First-principles data

When orthorhombic antipolar Hf$_{0.5}$Zr$_{0.5}$O$_2$ (space group No. 61, Pbca) containing lanthanum on 6.25% and tantalum on 6.25% of its cation sites (epitaxial constraint: polar phase (001), biaxial strain +2%, orientation of lowest energy for this phase, 1 SQS, Hf$_{14}$Zr$_{14}$La$_2$Ta$_2$O$_{64}$) is calculated with DFT (LDA) (remark: not checked against measurements), the shortest edge of the pseudocubic cell is 4.920 Å, the middle edge of the pseudocubic cell is 5.135 Å and the longest edge of the pseudocubic cell is 5.320 Å.
We ran DFT-PBEsol on tetragonal (P42/nmc) HfO2 with N on 3.12% of the anion sites and compensating vacancies on 1.56% of the O sites (clamped to the polar phase's (001) plane at 0% biaxial strain, in its own lowest orientation, Hf32O61N2 cell) (remark: not checked against measurements; the tetragonal cell is distorted, and is tetragonal only on average) and found that its shortest edge of the pseudocubic cell is 5.020 Å, its middle edge of the pseudocubic cell is 5.078 Å and its longest edge of the pseudocubic cell is 5.224 Å.